Relaxed structures from a DFT study of these cases:
- an O vacancy with added 2 H near the interface of amorphous Al2O3 on monolayer WSe2
- an O vacancy near the interface of amorphous Al2O3 on monolayer WSe2

They can include metastable forms and reference structures, such as a clean host or a free molecule. Learned potentials proposed many of the starting structures, and made any amorphous part.

A periodic cell (Al64H10O99Se32W16, charge +2), relaxed in r2SCAN+rVV10:
221
Lattice="13.1978 0 0 0 11.4296 0 0 0 19.3007" pbc="T T T"
Se 4.066 1.043 1.529
Se 2.41 3.884 1.541
Se 5.723 3.888 1.543
Se 4.073 6.731 1.509
Se 7.383 6.743 1.537
Se 2.411 9.612 1.522
Se 5.725 9.611 1.51
Se 0.774 1.026 1.579
Se 7.384 1.046 1.557
Se 10.669 1.042 1.591
Se 9.014 3.906 1.585
Se 12.299 3.923 1.615
Se 0.753 6.751 1.556
Se 10.665 6.774 1.586
Se 9.031 9.619 1.553
Se 12.305 9.627 1.56
W 2.432 0.087 3.207
W 5.71 0.083 3.191
W 9.018 0.081 3.239
W 12.325 0.088 3.249
W 0.778 2.942 3.239
W 4.066 2.943 3.21
W 7.361 2.951 3.232
W 2.433 5.791 3.195
W 5.719 5.799 3.201
W 9.016 5.809 3.24
W 4.076 8.641 3.166
W 0.765 8.667 3.204
W 7.364 8.656 3.194
W 10.668 8.67 3.243
W 10.655 2.945 3.257
W 12.306 5.815 3.253
Se 2.446 9.595 4.832
Se 5.698 9.602 4.84
Se 0.795 1.036 4.893
Se 4.074 1.037 4.873
Se 7.345 1.033 4.88
Se 10.661 1.035 4.922
Se 2.429 3.901 4.891
Se 5.704 3.905 4.885
Se 8.998 3.898 4.91
Se 12.323 3.897 4.917
Se 0.793 6.756 4.853
Se 4.073 6.751 4.852
Se 7.35 6.766 4.877
Se 10.659 6.769 4.918
Se 8.99 9.596 4.882
Se 12.333 9.613 4.902
H 1.261 7.224 6.989
H 1.986 10.306 6.999
H 6.524 0.545 7.226
H 9.611 5.99 7.296
O 12.485 0.436 7.691
H 7.318 8.12 7.804
O 6.94 9.032 7.796
O 1.464 2.275 7.917
O 9.469 5.272 7.921
O 1.615 10.233 7.889
O 9.643 10.614 7.911
O 1.211 7.398 7.951
O 6.609 0.227 8.146
O 4.173 7.351 8.137
Al 10.778 0.78 8.211
H 9.188 1.435 8.163
O 6.847 6.114 8.16
O 7.129 3.317 8.328
O 4.372 1.82 8.382
O 11.431 2.685 8.38
O 12.093 5.677 8.379
O 12.072 8.883 8.388
Al 7.939 10.429 8.408
Al 13.078 2.009 8.468
O 4.412 4.611 8.527
Al 5.257 8.734 8.526
Al 13.105 10.389 8.498
Al 5.422 3.21 8.732
Al 12.757 7.208 8.717
O 4.262 10.139 8.683
Al 7.932 4.959 8.825
Al 10.871 4.519 8.877
Al 5.328 6.181 8.947
Al 2.635 7.161 8.987
Al 4.94 0.285 9.082
Al 2.661 1.934 9.062
Al 10.579 9.589 9.095
Al 8.337 2.364 9.194
Al 2.469 10.1 9.515
O 9.375 3.668 9.642
O 11.327 11.135 9.694
O 2.267 5.671 9.829
O 5.891 7.91 9.898
O 9.69 8.328 9.853
O 2.817 0.372 9.965
O 0.708 10.055 10.054
O 8.086 10.429 10.136
O 0.016 1.683 10.243
Al 3.605 4.486 10.193
O 2.785 8.419 10.259
O 0.059 7.298 10.442
O 2.522 3.058 10.45
O 5.317 3.29 10.535
O 7.694 1.621 10.569
O 7.582 4.98 10.647
O 10.613 5.507 10.658
O 4.845 5.792 10.671
O 5.165 0.55 10.76
Al 0.959 5.857 11.049
Al 11.944 0.722 11.174
Al 8.473 8.958 11.171
O 0.049 4.363 11.277
Al 9.202 4.482 11.347
Al 10.669 7.247 11.289
Al 13.151 9.201 11.409
Al 8.53 0.23 11.487
Al 0.951 2.677 11.545
O 10.2 0.981 11.621
Al 6.144 1.784 11.6
Al 6.012 4.694 11.621
Al 5.697 7.684 11.59
Al 3.547 0.526 11.698
O 11.446 8.827 11.674
O 9.037 7.435 11.958
Al 2.737 7.984 12.052
O 6.848 8.931 12.115
O 10.426 3.489 12.199
Al 11.723 4.703 12.196
O 12.597 10.807 12.273
O 2.07 6.264 12.391
O 9.155 10.116 12.367
O 3.563 10.33 12.392
O 1.834 1.041 12.503
O 7.062 0.456 12.59
O 12.532 1.824 12.647
O 6.421 6.329 12.641
O 1.224 8.768 12.587
O 6.612 3.273 12.666
O 11.64 6.457 12.667
O 4.343 7.71 12.721
O 4.316 1.85 12.797
O 4.496 4.726 13.047
O 1.806 3.479 13.061
O 8.721 5.113 13.134
Al 10.825 9.994 13.061
Al 10.547 1.912 13.223
Al 8.073 6.745 13.175
Al 0.291 0.5 13.505
Al 2.661 5.062 13.721
O 8.728 2.201 13.765
O 12.226 4.282 13.837
Al 7.101 9.568 13.765
Al 2.755 1.928 13.894
Al 5.229 3.173 13.937
Al 5.029 6.38 13.869
O 10.758 0.076 14.041
Al 8.056 3.8 14.084
Al 3.85 10.29 14.093
Al 7.539 0.987 14.187
Al 11.759 7.051 14.304
Al 1.11 8.963 14.324
Al 0.487 3.549 14.381
O 7.813 7.987 14.394
O 10.925 8.675 14.368
O 5.479 9.874 14.682
O 0.445 10.545 14.726
O 0.932 1.855 14.842
O 3.548 6.165 14.84
O 7.864 10.798 14.781
O 3.291 0.407 14.859
O 6.141 1.791 14.948
O 6.525 4.322 14.882
O 2.799 9.052 14.888
O 10.96 2.311 14.985
O 3.657 3.177 14.952
O 1.398 4.927 15.024
O 0.153 7.624 14.979
Al 11.198 4.041 15.306
O 11.021 5.904 15.46
O 5.81 6.906 15.525
Al 10.599 0.641 15.728
O 9.256 4.131 15.768
Al 7.516 7.601 16.148
Al 10.51 8.949 16.117
O 12.784 3.611 16.23
O 8.852 1.185 16.304
Al 4.33 6.41 16.383
O 12.203 0.528 16.54
O 9.368 7.693 16.53
Al 5.683 10.11 16.475
O 9.875 10.483 16.55
Al 8.172 10.873 16.539
Al 3.164 0.493 16.634
Al 6.558 4.694 16.599
Al 0.144 10.574 16.565
Al 6.033 1.735 16.717
Al 0.259 1.856 16.662
Al 3.582 3.45 16.718
Al 0.862 4.82 16.704
Al 9.598 5.922 16.656
Al 2.954 8.943 16.703
Al 0.122 7.803 16.807
O 7.123 9.189 16.848
O 7.742 5.944 16.929
O 12.089 9.069 16.893
Al 8.88 2.792 16.955
O 4.786 4.774 17.023
O 3.996 10.363 17.014
O 6.541 0.118 17.1
O 1.463 0.493 17.08
O 1.274 9.166 17.053
O 4.284 1.841 17.159
O 7.094 3.087 17.271
O 1.976 3.598 17.326
O 3.666 7.579 17.394
O 0.306 6.249 17.479
O 10.178 2.825 18.111
O 10.445 5.398 18.102
H 11.361 5.704 18.154
H 11.741 2.333 18.311
H 10.363 3.781 18.319
O 12.74 2.172 18.389
H 13.097 2.914 18.9

A periodic cell (Al64H10O99Se32W16, charge +2), relaxed in r2SCAN+rVV10:
221
Lattice="13.1978 0 0 0 11.4296 0 0 0 19.3007" pbc="T T T"
Se 1.123 1.21 1.527
Se 4.414 1.222 1.487
Se 7.724 1.227 1.492
Se 11.006 1.21 1.543
Se 2.761 4.064 1.496
Se 6.069 4.069 1.5
Se 9.354 4.085 1.547
Se 1.112 6.928 1.506
Se 4.426 6.912 1.471
Se 7.729 6.915 1.488
Se 11.015 6.935 1.518
Se 2.763 9.791 1.479
Se 6.069 9.788 1.464
Se 9.372 9.789 1.502
Se 12.661 9.804 1.5
Se 12.655 4.095 1.557
W 6.066 0.266 3.143
W 4.424 8.823 3.128
W 7.702 8.822 3.144
W 2.777 0.266 3.162
W 9.353 0.27 3.176
W 12.668 0.264 3.193
W 1.127 3.119 3.191
W 4.414 3.122 3.166
W 7.706 3.118 3.183
W 11.004 3.119 3.201
W 2.786 5.968 3.154
W 6.072 5.976 3.16
W 9.366 5.988 3.193
W 12.656 5.99 3.194
W 1.117 8.846 3.155
W 11.029 8.83 3.173
Se 1.133 1.211 4.848
Se 4.426 1.213 4.826
Se 7.695 1.209 4.841
Se 2.777 4.075 4.847
Se 6.054 4.078 4.84
Se 1.141 6.934 4.799
Se 4.428 6.931 4.814
Se 7.701 6.938 4.839
Se 2.79 9.78 4.796
Se 6.052 9.791 4.791
Se 9.35 9.771 4.792
Se 12.674 9.786 4.844
Se 10.997 1.21 4.859
Se 9.349 4.07 4.856
Se 12.669 4.073 4.862
Se 11.014 6.941 4.865
H 1.905 10.373 6.915
H 1.264 7.255 6.996
H 9.613 9.862 7.039
H 9.463 6.034 7.476
O 12.422 0.485 7.773
O 6.753 9.079 7.828
O 1.518 10.24 7.792
H 7.171 8.188 7.874
O 9.474 10.206 7.944
O 1.45 2.3 7.985
O 9.344 5.212 7.96
O 1.136 7.377 7.959
H 9.211 1.245 8.148
O 6.745 6.021 8.204
O 4.031 7.367 8.175
O 6.958 3.255 8.303
O 6.802 0.443 8.392
Al 10.818 0.99 8.414
O 4.298 1.803 8.419
O 11.953 8.854 8.378
Al 12.996 10.341 8.404
O 11.441 2.742 8.473
O 11.931 5.7 8.464
Al 7.769 10.418 8.511
Al 13.089 2.034 8.556
O 4.27 4.628 8.577
Al 5.082 8.769 8.565
O 4.217 10.269 8.628
Al 5.276 3.231 8.736
Al 12.693 7.193 8.722
Al 7.812 4.818 8.846
Al 10.731 4.476 8.915
Al 5.22 6.186 8.942
Al 5.117 0.335 9.019
Al 2.639 1.925 9.133
Al 8.015 2.08 9.088
Al 2.508 7.201 9.083
Al 10.545 9.404 9.435
Al 2.375 10.2 9.402
O 9.187 3.441 9.555
O 11.101 11.163 9.713
O 9.371 8.129 9.803
O 2.239 5.704 9.935
O 5.774 7.924 9.892
O 2.615 0.387 10.05
O 0.585 10.069 9.978
O 2.764 8.589 10.22
O 8.136 10.386 10.209
O 13.1 1.646 10.321
Al 3.538 4.497 10.283
O 0.16 7.309 10.403
O 2.436 3.057 10.513
O 5.189 3.277 10.559
O 7.625 1.624 10.705
O 7.498 4.863 10.679
O 10.443 5.335 10.652
O 4.84 5.799 10.708
O 5.036 0.51 10.755
O 11.325 8.73 11.067
Al 11.827 0.631 11.239
Al 0.92 5.851 11.154
Al 10.456 7.113 11.164
Al 8.342 8.855 11.205
Al 9.071 4.218 11.304
O 13.151 4.336 11.276
Al 13.078 9.065 11.271
Al 8.43 0.178 11.552
Al 6.024 1.709 11.648
Al 0.867 2.683 11.554
Al 5.611 7.525 11.561
Al 3.428 0.483 11.697
O 10.098 0.863 11.745
Al 5.942 4.618 11.655
O 8.972 7.38 12.048
Al 2.85 8.526 12.038
O 6.739 8.828 12.112
O 10.356 3.367 12.209
Al 11.611 4.646 12.178
O 12.352 10.6 12.306
O 3.475 10.231 12.434
O 1.887 6.146 12.543
O 1.146 8.786 12.532
O 9.04 10.007 12.454
O 6.932 0.332 12.637
O 1.738 0.902 12.576
O 11.556 6.457 12.557
O 12.407 1.675 12.72
O 6.486 3.183 12.71
O 6.333 6.238 12.692
O 4.249 7.67 12.688
O 4.204 1.754 12.823
O 1.684 3.368 13.104
O 4.384 4.663 13.068
O 8.633 4.997 13.152
Al 7.991 6.635 13.215
Al 10.685 10.049 13.162
Al 10.45 1.833 13.3
Al 0.203 0.408 13.557
Al 7.056 9.515 13.747
O 8.612 2.118 13.821
O 12.127 4.249 13.834
Al 2.524 5.027 13.753
Al 2.639 1.861 13.929
Al 4.891 6.345 13.868
Al 5.119 3.126 13.978
Al 7.964 3.729 14.144
O 10.633 0.051 14.157
Al 7.406 0.912 14.219
Al 11.663 6.981 14.236
Al 3.783 10.264 14.176
O 10.858 8.632 14.307
Al 1.013 8.871 14.285
Al 0.371 3.478 14.416
O 7.715 7.919 14.404
O 5.41 9.825 14.695
O 0.348 10.453 14.739
O 7.778 10.741 14.83
O 3.199 0.352 14.902
O 0.827 1.781 14.891
O 6.426 4.243 14.925
O 3.445 6.107 14.874
O 0.05 7.541 14.941
O 2.707 8.994 14.868
O 6.025 1.717 14.992
O 10.852 2.277 15.04
O 3.558 3.095 14.988
O 1.313 4.822 15.084
Al 11.096 4.005 15.319
O 10.896 5.866 15.405
O 5.707 6.848 15.543
Al 10.508 0.612 15.835
O 9.15 4.082 15.802
Al 10.421 8.888 16.091
O 12.667 3.556 16.248
Al 7.41 7.544 16.153
O 8.781 1.124 16.415
Al 4.236 6.34 16.405
O 9.275 7.642 16.505
Al 5.61 10.046 16.494
O 12.131 0.469 16.59
Al 6.457 4.637 16.635
Al 9.499 5.879 16.648
O 9.794 10.409 16.584
Al 0.057 10.498 16.579
Al 8.092 10.811 16.588
Al 3.08 0.422 16.681
Al 0.201 1.799 16.708
Al 3.471 3.375 16.749
Al 0.755 4.734 16.744
Al 2.86 8.862 16.697
Al 5.939 1.674 16.763
Al 0.025 7.722 16.775
O 12 8.993 16.861
O 7.038 9.123 16.883
Al 8.788 2.751 17.009
O 7.645 5.894 16.951
O 1.18 9.078 17.041
O 3.911 10.28 17.007
O 6.451 0.055 17.139
O 1.381 0.402 17.112
O 4.678 4.702 17.054
O 4.187 1.773 17.204
O 6.999 3.031 17.312
O 1.848 3.471 17.355
O 3.56 7.505 17.412
O 0.194 6.18 17.483
O 10.116 2.811 18.129
O 10.407 5.382 18.065
H 11.322 5.697 18.095
H 11.685 2.299 18.336
H 10.323 3.77 18.298
O 12.68 2.133 18.421
H 13.04 2.882 18.924

A periodic cell (Al64H10O99Se32W16), relaxed in r2SCAN+rVV10:
221
Lattice="13.1978 0 0 0 11.4296 0 0 0 19.3007" pbc="T T T"
Se 10.486 0.969 1.429
Se 3.867 0.978 1.532
Se 3.867 6.654 1.539
Se 7.178 6.669 1.546
Se 2.211 9.54 1.541
Se 5.508 9.531 1.54
Se 0.551 0.925 1.639
Se 7.202 0.939 1.625
Se 2.2 3.81 1.561
Se 5.53 3.806 1.568
Se 8.836 3.824 1.625
Se 0.547 6.694 1.563
Se 10.456 6.745 1.597
Se 8.802 9.606 1.622
Se 12.099 9.591 1.6
Se 12.053 3.85 1.662
W 2.272 0.002 3.23
W 3.862 2.864 3.233
W 2.213 5.72 3.213
W 5.526 5.721 3.224
W 0.582 8.596 3.227
W 3.86 8.567 3.196
W 7.11 8.558 3.224
W 5.451 11.416 3.227
W 8.993 0.134 3.27
W 11.988 0.088 3.274
W 10.442 2.71 3.275
W 0.571 2.877 3.253
W 7.158 2.876 3.258
W 8.825 5.782 3.255
W 12.096 5.803 3.265
W 10.462 8.617 3.266
Se 7.149 0.938 4.894
Se 0.584 0.957 4.885
Se 3.869 0.977 4.927
Se 2.216 3.83 4.904
Se 5.507 3.824 4.909
Se 8.817 3.836 4.911
Se 12.093 3.839 4.899
Se 0.588 6.696 4.889
Se 3.859 6.666 4.869
Se 7.151 6.684 4.912
Se 10.453 6.733 4.939
Se 2.238 9.522 4.87
Se 5.479 9.515 4.882
Se 8.77 9.574 4.88
Se 12.13 9.568 4.913
Se 10.487 1.003 5.134
H 1.297 7.287 6.967
H 1.871 10.43 7.032
H 6.571 0.566 7.212
H 9.615 5.986 7.217
Al 10.738 1.001 7.628
H 7.4 8.195 7.749
O 12.443 0.464 7.769
O 7.004 9.095 7.804
O 1.452 2.284 7.946
O 9.498 5.315 7.902
O 1.268 7.428 7.937
O 1.582 10.336 7.95
H 9.14 1.54 8.009
O 9.717 10.726 7.959
O 6.645 0.268 8.15
O 4.228 7.367 8.109
O 11.459 2.783 8.235
O 6.888 6.138 8.169
O 7.163 3.352 8.332
O 12.134 8.891 8.348
O 4.393 1.847 8.372
O 12.143 5.711 8.359
Al 8.002 10.501 8.41
Al 13.057 2.025 8.484
O 4.446 4.634 8.517
Al 5.312 8.756 8.488
Al 5.455 3.231 8.701
Al 12.801 7.247 8.689
O 4.302 10.152 8.674
Al 13.077 10.453 8.675
Al 10.914 4.552 8.801
Al 7.975 4.98 8.81
Al 5.367 6.204 8.936
Al 2.69 7.169 8.953
Al 4.967 0.309 9.063
Al 2.681 1.945 9.05
Al 10.664 9.64 9.066
Al 8.391 2.389 9.158
Al 2.527 10.107 9.507
O 9.435 3.693 9.614
O 2.304 5.683 9.801
O 5.919 7.933 9.879
O 9.809 8.377 9.878
O 11.622 10.881 9.867
O 2.885 0.391 9.961
O 0.838 10.027 10.138
O 8.158 10.442 10.143
Al 3.642 4.5 10.176
O 2.861 8.402 10.243
O 0.022 1.704 10.253
O 2.562 3.07 10.445
O 0.064 7.292 10.438
O 5.372 3.302 10.514
O 7.781 1.64 10.555
O 7.64 4.992 10.64
O 5.234 0.573 10.74
O 10.675 5.522 10.662
O 4.888 5.801 10.66
Al 0.989 5.862 11.015
Al 12.007 0.664 11.173
Al 8.559 8.967 11.159
O 0.095 4.365 11.273
Al 9.267 4.493 11.321
Al 10.759 7.262 11.296
Al 8.598 0.238 11.476
Al 0.986 2.682 11.544
Al 13.192 9.244 11.463
O 10.274 0.949 11.618
Al 6.221 1.803 11.567
Al 6.065 4.704 11.598
Al 5.747 7.71 11.57
Al 3.613 0.55 11.684
O 11.521 8.804 11.819
O 9.101 7.437 11.938
Al 2.778 7.961 12.022
O 6.915 8.935 12.093
O 10.476 3.483 12.181
Al 11.768 4.707 12.187
O 12.681 10.815 12.347
O 2.118 6.249 12.359
O 9.182 10.111 12.412
O 3.642 10.363 12.383
O 1.892 1.055 12.501
O 7.128 0.468 12.577
O 6.667 3.281 12.644
O 6.474 6.346 12.62
O 1.295 8.759 12.604
O 12.589 1.827 12.665
O 11.686 6.443 12.692
O 4.389 7.722 12.7
O 4.37 1.869 12.788
O 4.554 4.738 13.033
O 1.858 3.488 13.054
O 8.78 5.125 13.122
Al 10.868 9.99 13.112
Al 10.621 1.912 13.214
Al 8.129 6.755 13.151
Al 0.363 0.517 13.529
Al 2.712 5.066 13.701
Al 7.221 9.601 13.724
O 8.79 2.213 13.753
O 12.275 4.277 13.828
Al 5.08 6.396 13.843
Al 2.816 1.939 13.886
Al 5.292 3.183 13.916
O 10.804 0.085 14.065
Al 8.135 3.817 14.087
Al 3.93 10.304 14.078
Al 7.601 1.004 14.175
Al 11.813 7.076 14.314
Al 1.188 8.98 14.336
Al 0.539 3.555 14.375
O 7.889 8 14.376
O 10.969 8.688 14.427
O 5.567 9.896 14.651
O 1.014 1.872 14.849
O 3.598 6.18 14.815
O 0.532 10.563 14.754
O 7.94 10.824 14.784
O 3.364 0.42 14.854
O 6.203 1.803 14.937
O 3.722 3.191 14.935
O 6.587 4.329 14.863
O 2.882 9.069 14.888
O 11.014 2.326 14.98
O 1.454 4.94 15.008
O 0.211 7.651 14.988
Al 11.256 4.052 15.305
O 11.08 5.915 15.464
O 5.866 6.92 15.494
Al 10.678 0.672 15.748
O 9.307 4.145 15.749
Al 7.58 7.621 16.128
O 12.84 3.63 16.213
Al 10.58 8.969 16.17
O 8.919 1.208 16.309
Al 4.387 6.424 16.355
Al 5.763 10.129 16.443
O 12.294 0.572 16.548
O 9.427 7.714 16.549
Al 8.246 10.9 16.544
Al 3.244 0.502 16.631
Al 6.612 4.709 16.579
O 9.949 10.511 16.577
Al 0.226 10.608 16.586
Al 6.104 1.752 16.71
Al 0.374 1.905 16.696
Al 3.64 3.452 16.699
Al 0.917 4.828 16.69
Al 9.655 5.943 16.652
Al 3.033 8.961 16.702
Al 0.201 7.827 16.819
O 7.192 9.205 16.829
O 7.797 5.961 16.893
O 12.167 9.093 16.925
Al 8.942 2.816 16.957
O 4.835 4.785 16.993
O 4.081 10.375 16.999
O 6.61 0.136 17.085
O 1.55 0.509 17.091
O 4.355 1.856 17.144
O 1.354 9.188 17.05
O 7.154 3.11 17.256
O 2.01 3.549 17.267
O 3.736 7.586 17.375
O 0.408 6.266 17.464
O 10.264 2.853 18.072
O 10.474 5.412 18.1
H 11.37 5.745 18.233
H 11.838 2.377 18.332
H 10.429 3.801 18.322
O 12.836 2.229 18.395
H 13.187 2.884 19.015

A periodic cell (Al64H10O99Se32W16), relaxed in r2SCAN+rVV10:
221
Lattice="13.1978 0 0 0 11.4296 0 0 0 19.3007" pbc="T T T"
Se 1.911 1.124 1.496
Se 5.216 1.125 1.497
Se 8.522 1.139 1.523
Se 3.562 3.966 1.523
Se 6.888 3.969 1.549
Se 1.908 6.811 1.512
Se 5.226 6.809 1.504
Se 8.525 6.819 1.529
Se 11.798 6.821 1.532
Se 0.259 9.682 1.483
Se 3.565 9.683 1.487
Se 6.866 9.692 1.491
Se 10.156 9.701 1.526
Se 11.758 1.1 1.591
Se 0.253 3.98 1.579
Se 10.16 3.972 1.618
W 0.279 0.15 3.15
W 3.563 0.162 3.158
W 6.867 0.177 3.153
W 10.12 0.177 3.232
W 1.92 3.006 3.201
W 5.214 3.014 3.189
W 0.254 5.893 3.205
W 3.574 5.876 3.182
W 6.869 5.883 3.2
W 10.165 5.889 3.22
W 1.915 8.732 3.153
W 5.213 8.726 3.154
W 8.498 8.734 3.173
W 11.825 8.731 3.173
W 8.518 2.998 3.257
W 11.802 3.016 3.257
Se 1.921 1.092 4.847
Se 5.211 1.102 4.839
Se 1.923 6.842 4.837
Se 5.214 6.842 4.849
Se 0.272 9.682 4.823
Se 3.567 9.684 4.819
Se 6.849 9.708 4.81
Se 10.163 9.666 4.83
Se 8.515 1.115 4.943
Se 11.793 1.107 4.877
Se 0.287 3.982 4.887
Se 3.569 3.969 4.858
Se 6.842 3.982 4.878
Se 8.503 6.85 4.869
Se 11.82 6.85 4.878
Se 10.16 3.947 4.951
H 9.289 9.927 6.852
H 0.96 7.634 7.005
H 1.295 11.173 7.111
Al 10.592 1.829 7.191
H 9.077 6.119 7.364
O 11.949 0.757 7.839
O 6.383 8.955 7.85
O 9.016 10.071 7.781
H 6.75 8.037 7.861
O 1.035 10.623 7.861
O 1.108 2.336 8.031
O 9.04 5.36 7.955
O 0.835 7.648 7.969
O 3.72 7.308 8.109
H 9.058 1.316 8.206
O 11.302 3.197 8.228
O 6.44 6.047 8.231
O 11.645 9.05 8.246
O 6.305 0.219 8.309
O 6.769 3.249 8.338
O 11.627 5.985 8.327
O 3.986 1.797 8.421
Al 4.707 8.746 8.542
Al 7.388 10.354 8.458
Al 12.72 2.191 8.625
O 4.001 4.553 8.577
O 3.788 10.22 8.598
Al 12.511 10.639 8.637
Al 12.351 7.458 8.681
Al 5.06 3.163 8.764
Al 7.547 4.863 8.848
Al 10.523 4.752 8.861
Al 4.716 0.274 9
Al 4.898 6.157 8.95
Al 2.208 7.261 9.013
Al 2.33 1.948 9.132
Al 8.016 2.218 9.11
Al 10.157 9.611 9.127
Al 2.006 10.243 9.369
O 9.023 3.622 9.562
O 1.811 5.772 9.813
O 11.095 10.912 9.848
O 5.343 7.883 9.899
O 9.578 8.207 9.962
O 0.329 10.007 10.015
O 2.356 0.413 10.063
O 8.079 10.304 10.109
Al 3.105 4.581 10.182
O 2.468 8.585 10.191
O 12.806 1.718 10.333
O 2.166 3.097 10.512
O 12.805 7.366 10.459
O 7.455 1.548 10.599
O 5.094 3.151 10.551
O 4.792 0.461 10.746
O 7.252 4.908 10.681
O 10.315 5.429 10.673
O 4.476 5.692 10.686
Al 0.554 5.93 11.128
Al 11.6 0.623 11.201
Al 8.305 8.828 11.207
Al 8.897 4.369 11.287
O 12.905 4.353 11.287
Al 10.474 7.187 11.319
Al 12.808 9.204 11.426
Al 8.262 0.153 11.483
Al 5.855 1.686 11.53
Al 0.587 2.692 11.604
Al 5.65 4.586 11.606
Al 5.418 7.61 11.579
Al 3.198 0.501 11.693
O 9.9 0.841 11.744
O 11.155 8.767 11.912
O 8.813 7.314 12.008
Al 2.628 8.55 11.993
O 6.621 8.825 12.022
O 10.1 3.38 12.189
Al 11.393 4.604 12.23
O 12.347 10.786 12.306
O 1.676 6.113 12.434
O 3.251 10.242 12.412
O 8.77 9.992 12.532
O 6.764 0.325 12.575
O 1.532 0.945 12.574
O 6.104 6.264 12.63
O 0.955 8.763 12.562
O 12.214 1.775 12.734
O 6.301 3.156 12.682
O 11.391 6.358 12.699
O 4.029 7.694 12.662
O 3.982 1.767 12.821
O 1.464 3.389 13.116
O 4.206 4.644 13.059
O 8.405 5 13.137
Al 7.774 6.637 13.171
Al 10.502 9.899 13.197
Al 10.269 1.834 13.291
Al 13.188 0.432 13.54
Al 7.03 9.554 13.644
Al 2.279 5.041 13.712
O 8.419 2.103 13.826
Al 4.678 6.341 13.822
Al 2.426 1.866 13.93
Al 4.887 3.087 13.943
Al 7.637 3.667 13.945
O 11.885 4.185 13.877
Al 3.616 10.264 14.144
O 10.498 11.413 14.139
Al 7.203 0.897 14.175
Al 11.484 6.984 14.337
Al 0.845 8.889 14.311
Al 0.155 3.473 14.437
O 7.561 7.925 14.362
O 10.631 8.587 14.48
O 5.264 9.856 14.613
O 3.232 6.104 14.831
O 0.173 10.466 14.76
O 7.618 10.761 14.824
O 3.014 0.348 14.882
O 0.648 1.784 14.902
O 6.228 4.211 14.888
O 2.549 8.998 14.863
O 5.826 1.693 14.959
O 10.657 2.236 15.05
O 3.357 3.084 14.986
O 13.087 7.566 14.991
O 1.083 4.852 15.063
Al 10.89 3.977 15.379
O 10.775 5.859 15.518
O 5.514 6.854 15.457
Al 10.341 0.573 15.82
O 9.057 4.103 15.916
Al 7.234 7.538 16.112
Al 10.248 8.855 16.221
O 12.498 3.542 16.265
O 8.626 1.108 16.429
Al 4.066 6.331 16.351
Al 5.455 10.053 16.405
O 11.958 0.463 16.616
Al 6.297 4.602 16.594
O 9.071 7.622 16.573
O 9.618 10.396 16.627
Al 13.095 10.5 16.598
Al 7.924 10.817 16.584
Al 2.917 0.418 16.659
Al 5.772 1.663 16.737
Al 0.027 1.788 16.702
Al 3.311 3.377 16.742
Al 0.582 4.746 16.746
Al 9.318 5.853 16.702
Al 2.715 8.862 16.682
Al 13.08 7.731 16.823
O 6.856 9.116 16.834
O 7.431 5.89 16.91
Al 8.648 2.734 17.018
O 4.522 4.701 17.008
O 11.846 8.99 16.962
O 1.04 9.092 17.048
O 3.765 10.281 16.966
O 6.279 0.048 17.11
O 1.222 0.407 17.109
O 4.023 1.769 17.189
O 6.836 3.01 17.281
O 1.706 3.519 17.354
O 3.416 7.496 17.376
O 0.086 6.193 17.52
O 9.97 2.775 18.154
O 10.145 5.412 18.184
H 11.035 5.769 18.292
O 12.612 2.179 18.421
H 11.617 2.329 18.399
H 10.142 3.73 18.353
H 13.023 2.896 18.936
